DFT results

1L MoS<sub>2</sub> covered by amorphous Al<sub>2</sub>O<sub>3</sub>, O atom (bonded to 3 Al at 1.79 to 1.83 Å; 3.0 Å from the defect's centre; 2.3 Å into the amorphous Al2O3 from the interface) at an O dangling bond (backed by one Al) (charge +1; 0.2 Å into the amorphous Al2O3 from the interface) in a stack
functional: PBEsol ΔSCF on HSE06+D3(BJ) geometries
remark: atoms' shifts narrowly missed their lab check; one small model of the interface; atoms move off their sites
defect-induced shift in the O 1s binding energy of the same atom: -0.12 eV
O 1s binding-energy shift excluding final-state screening, vs. the same atom with no defect: -0.06 eV
contribution of final-state screening to the oxygen 1s XPS shift compared with the same atom without the defect: -0.06 eV

monoclinic HfO2 [P21/c], N on O's site next to a vacancy of O, charge +1, on the O site with 3 Hf at 2.04 to 2.14 Å and the O site with 4 Hf at 2.14 to 2.25 Å, atom: O with 4 Hf at 2.02 to 2.29 Å, 4.1 Å from the defect
functional: r2SCAN ΔSCF
remark: such values missed their lab check
oxygen 1s core-electron binding energy minus its value at the same site in the defect-free lattice: 0.58 eV
O 1s core-level shift with respect to the site-averaged pristine bulk value: 0.82 eV
O 1s BE shift due to initial-state effects, relative to the same lattice site in the pristine bulk: 0.58 eV
screening contribution to the O 1s binding-energy shift with respect to the corresponding site in the pristine crystal: 0.00 eV

α-cristobalite SiO2(101) with 4.9 single silanols per nm², O atom (in H5HfO3Si; bonded to Si and Hf) of the adsorbed product of the step Hf-O-H* + SiH3(NiPr2) → Hf-O-SiH3* + HNiPr2 (earlier: HfCl4 binds at O-H and loses Cl as HCl, then H2O replaces the grafted group's Cl with OH, releasing HCl (three times)), coverage 0.61 per nm²
functional: r2SCAN ΔSCF on r2SCAN+rVV10 geometries
remark: not checked against measurements; the product may have lower forms
O 1s core-level shift with respect to O bound to 2 H atoms in gaseous H<sub>2</sub>O: -2.77 eV
O 1s XPS shift due to initial-state effects, relative to O with 2 bonded H neighbors in H<sub>2</sub>O vapor: 0.09 eV
final-state contribution to the O 1s core-level shift relative to O bonded to 2 H in gas-phase H<sub>2</sub>O: -2.86 eV

a-InGaZnO<sub>4</sub> (cooling rate 3 K/ps), O atom (of a hydroxyl; neighbours Ga at 1.88 Å (which has 4 O), In at 2.18 Å (6 O); H at 0.997 Å; 1.0 Å from the defect) at interstitial H (charge +1; as a hydroxyl; nearest metals Ga at 2.3 Å, In at 2.5 Å, In at 2.8 Å, In at 3.1 Å and Zn at 3.2 Å)
functional: LAK ΔSCF on r2SCAN geometries
remark: a learned potential made the glass; without the cell's charged background, about 0.2 eV higher per unit of positive charge
core-electron binding energy shift ΔCEBE of O 1s from the O mean in the defect-free film: 1.39 eV

amorphous Al<sub>2</sub>O<sub>3</sub> MIM capacitor with Mo(110) electrodes, O atom (bonded to 2 Al at 1.67 to 1.70 Å with an angle of 149°; 5.4 Å into the amorphous Al2O3 from the electrode's outer plane) in a stack
functional: PBEsol ΔSCF on r2SCAN geometries
remark: atoms' shifts narrowly missed their lab check; one small model of the interface; the stack has a lower, rebuilt form; the shift's zero is unsure by a few tenths of an eV
O 1s binding energy shift relative to the average in amorphous Al<sub>2</sub>O<sub>3</sub> at 3 to 5.5 Å from the metal: -0.76 eV
initial-state O 1s CLS relative to the average line 3 to 5.5 Å into the amorphous Al<sub>2</sub>O<sub>3</sub> from the metal: -1.17 eV
core-hole screening contribution to the O 1s shift with respect to the average line in the amorphous Al<sub>2</sub>O<sub>3</sub> between 3 and 5.5 Å from the metal: 0.41 eV

amorphous In-Ga-Zn-O (In:Ga:Zn = 5:1:6), O atom (neighbours Zn at 1.98 Å (which has 5 O), Zn at 1.99 Å (5 O), Zn at 2.00 Å (5 O), In at 2.12 Å (5 O)), non-defective cell, melt-quench realization 4
functional: LAK ΔSCF on r2SCAN geometries
remark: not checked against measurements; a learned potential made the glass
core-electron binding energy shift ΔCEBE of O 1s from the O mean in the defect-free film: 0.10 eV

a-In-Zn-O (cation ratio In:Zn = 1:1), O atom (of a hydroxyl; neighbours In at 2.20 Å (which has 4 O), In at 2.24 Å (6 O), In at 2.27 Å (5 O); H at 1.007 Å; 1.01 Å from the defect) at interstitial H (charge -1; as a hydroxyl; nearest metals Zn at 2.3 Å, In at 2.5 Å, In at 2.6 Å, In at 2.8 Å and In at 2.8 Å)
functional: HSE06 ΔSCF on r2SCAN geometries
remark: a learned potential made the glass; metals trap two of the electrons, and in HSE06 such forms are almost never as stable as charge +1; includes a lasting rearrangement of the glass; without the cell's charged background, about 0.2 eV higher per unit of positive charge
core-electron binding energy shift ΔCEBE of O 1s from the O mean in the defect-free film: 1.10 eV

a-In-Ga-O (cation ratio In:Ga = 1:5), O atom (neighbours Ga at 1.86 Å (which has 4 O), Ga at 1.90 Å (4 O), In at 2.10 Å (5 O); 2.21 Å from the defect) at an O vacancy holding one H (charge +1; as H on metal; the missing O was bonded to 3 Ga; nearest metals Ga at 1.9 Å, Ga at 2.1 Å, Ga at 2.3 Å, In at 3.0 Å and Ga at 3.4 Å)
functional: HSE06 ΔSCF on r2SCAN geometries
remark: not checked against measurements; a learned potential made the glass; without the cell's charged background, about 0.2 eV higher per unit of positive charge
core-electron binding energy shift ΔCEBE of O 1s from the O mean in the defect-free film: 0.65 eV

bare NiAl(110), O atom (bonded to H, and to 2 Al and Ni of the surface) of intact adsorbed OH, coverage 1.08 per nm²
functional: PBEsol ΔSCF on r2SCAN+rVV10 geometries
remark: not checked against measurements
O 1s CLS relative to O coordinated to 2 H in an isolated H<sub>2</sub>O molecule, with the pre-adsorption surface work function added: -2.70 eV

Hf<sub>0.5</sub>Zr<sub>0.5</sub>O<sub>2</sub> (orthorhombic, (100) orientation) on SiO<sub>2</sub> (amorphous), O atom (bonded to 1 Si at 1.70 Å, 1 Zr at 2.06 Å and 1 Hf at 2.20 Å; 2.2 Å from the defect's centre; 0.1 Å into the amorphous SiO2 from the interface) at an O vacancy (charge -2; 0.3 Å into the orthorhombic Hf0.5Zr0.5O2 from the interface) in a stack
functional: PBEsol ΔSCF on HSE06 geometries
remark: atoms' shifts narrowly missed their lab check; one small model of the interface; the alloy is an ordered stand-in; includes this model's interface dipole
core-level O 1s binding-energy shift (relative to the mean line inside the orthorhombic Hf0.5Zr0.5O2 without the defect): -0.45 eV
initial-state part of the O 1s shift (relative to the mean line inside the orthorhombic Hf0.5Zr0.5O2 without the defect): -0.74 eV
core-hole screening contribution to the O 1s BE shift, referenced to the average over interior sites of defect-free o-Hf<sub>0.5</sub>Zr<sub>0.5</sub>O<sub>2</sub>: 0.29 eV

amorphous In-Ga-Zn-O (In:Ga:Zn = 4:2:3), O atom (neighbours Ga at 1.87 Å (which has 4 O), In at 2.13 Å (6 O), In at 2.16 Å (5 O)), non-defective cell, melt-quench realization 6
functional: LAK ΔSCF on r2SCAN geometries
remark: not checked against measurements; a learned potential made the glass
core-electron binding energy shift ΔCEBE of O 1s from the O mean in the defect-free film: 0.02 eV

amorphous In-Ga-Zn-O (In:Ga:Zn = 1:3:6), O atom (neighbours Ga at 1.83 Å (which has 4 O), Zn at 1.85 Å (3 O), Zn at 1.94 Å (3 O); 2.5 Å from the defect) at an O vacancy holding one H (charge +1; as H on metal; the missing O was bonded to 2 Ga and 1 Zn; nearest metals Ga at 1.8 Å, Zn at 2.3 Å, Ga at 2.3 Å, Zn at 3.1 Å and Ga at 3.1 Å)
functional: LAK ΔSCF on r2SCAN geometries
remark: not checked against measurements; a learned potential made the glass; without the cell's charged background, about 0.2 eV higher per unit of positive charge
core-electron binding energy shift ΔCEBE of O 1s from the O mean in the defect-free film: 0.33 eV

a-HfO<sub>2</sub>-coated a-In<sub>3</sub>GaZn<sub>2</sub>O<sub>8</sub>, O atom (bonded to 3 Hf at 1.99 to 2.61 Å and 1 Ag at 2.35 Å; bonded to the added Ag; 1.2 Å into the amorphous HfO2 from the interface) at interstitial Ag (charge +1; 0.5 Å into the amorphous In3GaZn2O8 from the interface) in a stack
functional: HSE06 ΔSCF
remark: atoms' shifts narrowly missed their lab check; one small model of the interface; includes a wider rearrangement of the stack; atoms move off their sites
defect-induced shift in the O 1s binding energy of the same atom: 0.34 eV

amorphous HfO2 on amorphous SiO2 (model 2), O atom (bonded to 3 Hf at 1.99 to 2.12 Å; 1.2 Å into the amorphous HfO2 from the interface) in a stack
functional: HSE06 ΔSCF
remark: atoms' shifts narrowly missed their lab check; one small model of the interface
E<sub>B</sub> − ⟨E<sub>B</sub>⟩ for O 1s (average taken inside the amorphous HfO<sub>2</sub>): 0.07 eV

hexagonal lanthanum(III) oxide [P-3m1, trigonal], germanium dopant on a lanthanum site (Ge<sub>La</sub>), charge -1, atom: O with 3 La at 2.30 to 2.34 Å, 3.2 Å from the defect
functional: r2SCAN ΔSCF
remark: such values missed their lab check
oxygen 1s core-electron binding energy minus its value at the same site in the defect-free lattice: -0.56 eV
O 1s core-level shift with respect to the site-averaged pristine bulk value: -0.43 eV
O 1s BE shift due to initial-state effects, relative to the same lattice site in the pristine bulk: -0.45 eV
screening contribution to the O 1s binding-energy shift with respect to the corresponding site in the pristine crystal: -0.11 eV

GeO<sub>2</sub> on (001) germanium (model 2), O atom (bonded to 2 Ge at 1.74 to 1.75 Å with an angle of 142°; 5.0 Å into the amorphous GeO2 from the interface) in a stack
functional: r2SCAN ΔSCF on HSE06 geometries
remark: atoms' shifts narrowly missed their lab check; one small model of the interface
E<sub>B</sub> − ⟨E<sub>B</sub>⟩ for O 1s (average taken inside the amorphous GeO<sub>2</sub>): -0.11 eV

bare (111)-oriented rhodium surface, O atom (in C2CoNO3; bonded to N) of reacted Co(CO)3(NO) (split into C2CoNO3 (on Rh) and CO (on Rh)), surface coverage 1.01 nm⁻²
functional: RPBE ΔSCF on r2SCAN+rVV10 geometries
remark: not checked against measurements; other products may be lower; a charge-transfer final state, so the main line may lie higher
ΔBE(O 1s) vs. O bonded to N in Co(CO)<sub>3</sub>(NO)(g) (adsorbate-free surface work function Φ added): -2.85 eV

a-Al<sub>2</sub>O<sub>3</sub>-coated a-SiO<sub>2</sub>, O atom (bonded to 2 Si at 1.61 to 1.62 Å with an angle of 150°; 2.3 Å from the defect's centre; 6.5 Å into the amorphous SiO2 from the interface) at an O vacancy (charge +1; spin moment 1 μB; 5.9 Å into the amorphous SiO2 from the interface) in a stack
functional: PBEsol ΔSCF on HSE06 geometries
remark: atoms' shifts narrowly missed their lab check; one small model of the interface; the mean of any spin-split line
defect-induced shift in the O 1s binding energy of the same atom: 0.70 eV

amorphous In-Ga oxide (In:Ga = 1:1), O atom (neighbours Ga at 1.93 Å (which has 3 O), Ga at 1.93 Å (6 O), In at 2.19 Å (6 O); 3.29 Å from the defect) at an O vacancy holding one H (charge -1; as H on metal; the missing O was bonded to 3 In and 1 Ga; nearest metals Ga at 1.7 Å, In at 1.8 Å, In at 2.5 Å, Ga at 3.6 Å and Ga at 3.7 Å)
functional: LAK ΔSCF on r2SCAN geometries
remark: not checked against measurements; a learned potential made the glass; metals trap two of the electrons, and in HSE06 such forms are almost never as stable as charge +1; without the cell's charged background, about 0.2 eV higher per unit of positive charge
core-electron binding energy shift ΔCEBE of O 1s from the O mean in the defect-free film: -0.67 eV

a-Al<sub>2</sub>O<sub>3</sub>-coated a-InGaZn<sub>4</sub>O<sub>7</sub>, O atom (bonded to 1 Ga at 1.92 Å, 1 In at 2.17 Å and 2 Zn at 2.21 to 2.29 Å; 6.4 Å into the amorphous InGaZn4O7 from the interface) in a stack
functional: PBEsol ΔSCF on HSE06 geometries
remark: atoms' shifts narrowly missed their lab check; one small model of the interface
E<sub>B</sub> − ⟨E<sub>B</sub>⟩ for O 1s (average taken inside the amorphous InGaZn<sub>4</sub>O<sub>7</sub>): 0.27 eV
initial-state contribution to the O 1s core-level shift relative to the mean line inside the amorphous InGaZn<sub>4</sub>O<sub>7</sub>: 0.36 eV
final-state part of the O 1s CLS (vs. a-InGaZn<sub>4</sub>O<sub>7</sub> interior mean): -0.09 eV

amorphous In-Ga-Zn-O (In:Ga:Zn = 1:1:4), O atom (of those within 4 Å) whose 1s level changes most at an O vacancy holding two H (charge 0)
functional: HSE06 ΔSCF on r2SCAN geometries
remark: not checked against measurements; a learned potential made the glass; some sites include a lasting rearrangement of the glass
site-averaged O 1s CLS (4 sites, site BE minus mean O BE in the defect-free film): -0.02 eV
lowest O 1s core-level shift among 4 sites, relative to the mean O 1s binding energy of the defect-free film: -0.39 eV
ΔBE(O 1s) relative to the O mean in the defect-free film (max of 4 sites): 0.47 eV
site-to-site variation (1σ) in the O 1s core-level shift across 4 sites: 0.36 eV

beta-gallia [C2/m, monoclinic], vacancy–aluminum defect pair (Va<sub>Ga</sub>–Al<sub>Ga</sub>), charge -3, on the Ga site with 4 O at 1.84 to 1.87 Å, atom: O with 1 Al at 1.87 Å and 2 Ga at 1.91 Å, 1.8 Å from the defect
functional: HSE06 ΔSCF on r2SCAN geometries
remark: such values missed their lab check
oxygen 1s core-electron binding energy minus its value at the same site in the defect-free lattice: -1.90 eV
O 1s core-level shift with respect to the site-averaged pristine bulk value: -2.13 eV

nitrogen-containing SiO<sub>2</sub> on the (001) surface of silicon, O atom (bonded to 2 Si at 1.60 to 1.68 Å with an angle of 153°; 2.5 Å from the defect's centre; 0.3 Å into the amorphous SiO2 from the interface) at a regular Si-Si bond with added H (charge -1; 1.2 Å into the Si from the interface) in a stack
functional: r2SCAN ΔSCF on HSE06 geometries
remark: atoms' shifts narrowly missed their lab check; one small model of the interface; atoms move off their sites
defect-induced shift in the O 1s binding energy of the same atom: -0.71 eV

TiN(001)–amorphous Al<sub>2</sub>O<sub>3</sub>–TiN(001) junction with O added at an areal density of 5.2 nm⁻², added O atom (bonded to 1 Al at 1.87 Å and 2 Ti at 1.88 to 2.10 Å; 2.1 Å into the amorphous Al2O3 from the electrode's outer plane) at interstitial O (2.1 Å into the amorphous Al2O3 from the electrode's outer plane) in a stack
functional: LAK ΔSCF on r2SCAN geometries
remark: atoms' shifts narrowly missed their lab check; one small model of the interface; the stack has a lower, rebuilt form; includes a wider rearrangement of the stack; atoms move off their sites; the shift's zero is unsure by a few tenths of an eV
ΔE<sub>B</sub>(O 1s) relative to the mean E<sub>B</sub> 3 to 5.5 Å from the metal in amorphous Al<sub>2</sub>O<sub>3</sub> without the defect: 0.10 eV

amorphous In-Ga-Zn oxide (In:Ga:Zn = 3:1:1), O atom (neighbours Ga at 1.86 Å (which has 5 O), Ga at 1.90 Å (4 O), In at 2.05 Å (5 O); 2.48 Å from the defect) at an O vacancy holding one H (charge +1; as H on metal; the missing O was bonded to 3 In and 1 Ga; nearest metals Ga at 1.7 Å, In at 2.3 Å, In at 2.6 Å, In at 2.7 Å and In at 3.3 Å)
functional: HSE06 ΔSCF on r2SCAN geometries
remark: not checked against measurements; a learned potential made the glass; without the cell's charged background, about 0.2 eV higher per unit of positive charge
core-electron binding energy shift ΔCEBE of O 1s from the O mean in the defect-free film: -0.03 eV

a-HfO<sub>2</sub>-coated a-InGaZn<sub>4</sub>O<sub>7</sub>, O atom (bonded to 1 Ga at 1.81 Å and 3 Zn at 2.02 to 2.07 Å; 6.9 Å into the amorphous InGaZn4O7 from the interface) in a stack
functional: HSE06 ΔSCF
remark: atoms' shifts narrowly missed their lab check; one small model of the interface
E<sub>B</sub> − ⟨E<sub>B</sub>⟩ for O 1s (average taken inside the amorphous InGaZn<sub>4</sub>O<sub>7</sub>): 0.52 eV

clean (001)-oriented C54 TiSi<sub>2</sub> surface, O atom (bonded to N, and to Ti of the surface) of intact adsorbed N2O, surface coverage 0.64 nm⁻²
functional: RPBE ΔSCF on r2SCAN+rVV10 geometries
remark: not checked against measurements; the thin slab distorts; the surface is metastable, as it has a lower form; at best metastable, as a reacted form is lower
ΔBE(O 1s) vs. O bonded to N in N<sub>2</sub>O(g) (adsorbate-free surface work function Φ added): -6.91 eV

amorphous In-Ga-Zn-O (In:Ga:Zn = 3:1:2), O atom (neighbours Zn at 1.79 Å (which has 3 O), In at 2.06 Å (5 O), In at 2.06 Å (5 O); 3.19 Å from the defect) at an O vacancy (charge +2; the missing O was bonded to 2 In, 1 Ga and 1 Zn; nearest metals In at 2.1 Å, In at 2.3 Å, Ga at 2.4 Å, Zn at 2.9 Å and Ga at 3.3 Å)
functional: HSE06 ΔSCF on r2SCAN geometries
remark: not checked against measurements; a learned potential made the glass; includes a lasting rearrangement of the glass; without the cell's charged background, about 0.2 eV higher per unit of positive charge
core-electron binding energy shift ΔCEBE of O 1s from the O mean in the defect-free film: 0.19 eV

bare (110)-oriented molybdenum surface, O atom (in C10H14CuO4; bonded to C, and to 2 Mo of the surface; O-C 1.32 Å, O-surface Mo 2.17 to 2.22 Å) of the adsorbed product of the step Cu(acac)2 → Cu(acac)* + acac*, surface coverage 0.89 nm⁻²
functional: r2SCAN ΔSCF on r2SCAN+rVV10 geometries
remark: not checked against measurements; the product may have lower forms
O 1s CLS relative to O coordinated to 2 H in an isolated H<sub>2</sub>O molecule, with the pre-adsorption surface work function added: -3.07 eV
initial-state O 1s CLS vs O bonded to 2 H in H<sub>2</sub>O(g), after adding Φ of the adsorbate-free surface: 2.06 eV
core-hole screening part of ΔE<sub>B</sub>(O 1s) relative to O coordinated by 2 H in H<sub>2</sub>O(g), with the adsorbate-free work function Φ added: -5.13 eV

a-HfO<sub>2</sub>-coated a-Al<sub>2</sub>O<sub>3</sub>, O atom (bonded to 1 Al at 1.75 Å and 2 Hf at 2.01 to 2.56 Å; 3.1 Å from the defect's centre; 1.3 Å into the amorphous Al2O3 from the interface) at an O vacancy (charge 0; 0.5 Å into the amorphous Al2O3 from the interface) in a stack
functional: HSE06 ΔSCF
remark: atoms' shifts narrowly missed their lab check; one small model of the interface
defect-induced shift in the O 1s binding energy of the same atom: -0.26 eV

amorphous In-Ga-Zn-O (In:Ga:Zn = 2:1:1), O atom (of a hydroxyl; neighbours Ga at 2.03 Å (which has 5 O), In at 2.30 Å (4 O); H at 0.980 Å; 0.98 Å from the defect) at interstitial H (charge -1; as a hydroxyl; nearest metals Ga at 2.4 Å, Ga at 2.7 Å, In at 2.7 Å, Ga at 2.8 Å and Ga at 3.1 Å)
functional: r2SCAN ΔSCF
remark: a learned potential made the glass; the structure isn't a minimum in HSE06; it may ionize in a larger cell; metals trap two of the electrons, and in HSE06 such forms are almost never as stable as charge +1; without the cell's charged background, about 0.2 eV higher per unit of positive charge
core-electron binding energy shift ΔCEBE of O 1s from the O mean in the defect-free film: 1.14 eV

ordered Hf<sub>0.5</sub>Zr<sub>0.5</sub>O<sub>2</sub> [Pc, monoclinic], oxygen–oxygen defect pair (O<sub>i</sub>–O<sub>i</sub>), polar orthorhombic phase, Hf and Zr in alternate (001) planes, charge 0, on the O site with 2 Zr at 2.04 to 2.16 Å and 1 Hf at 2.13 Å, atom: O with 1 O at 1.46 Å, 2 Zr at 2.10 to 2.14 Å and 1 Hf at 2.66 Å, part of the defect
functional: PBEsol ΔSCF on r2SCAN geometries
remark: such values missed their lab check
O 1s core-level shift with respect to the site-averaged pristine bulk value: 2.19 eV